First-principles data

Calculations on Ta6B4C5 (001) (C2/m) with r2SCAN meta-GGA yield a workfunction of 6.5 eV.
With r2SCAN meta-GGA, we obtain for Ru2Tm5 (110) (C2/c) a workfunction of 3.0 eV.
With r2SCAN meta-GGA, we obtain for the (112) surface of TiTaAl2 (I4/mmm) a workfunction of 4.5 eV.
With r²SCAN+rVV10, we obtain for the (10-10) surface of Sc6RuTe2 (P-62m) a workfunction of 3.2 eV.
Calculations on Al2Co4NaTe2 (001) (P4/mmm) (spin polarisation off) with r2SCAN meta-GGA yield a workfunction of 2.6 eV.
Calculations on NiTaAs (210) (Pnma) (spin polarisation off) with r2SCAN meta-GGA yield a workfunction of 4.4 eV.
Calculations on Pt2ScLi (110) (Fm-3m) with r2SCAN meta-GGA yield a workfunction of 4.1 eV.
Calculations on ZnAu2 (10-10) (P-3m1) with r2SCAN meta-GGA yield a workfunction of 4.6 eV.
With r2SCAN meta-GGA, we obtain for Al3Ga2Rh4 (110) (I4/mmm) a workfunction of 4.8 eV.
Calculations on Y3CsTe4 (0001) (R-3m) with r²SCAN+rVV10 yield a workfunction of 1.8 eV.
With r2SCAN meta-GGA, we obtain for Mo3VHfScC6 (11-22) (P-6c2) a workfunction of 4.5 eV.
With r²SCAN+rVV10, we obtain for BiSe2 (10-12) (P-3m1) a workfunction of 5.0 eV.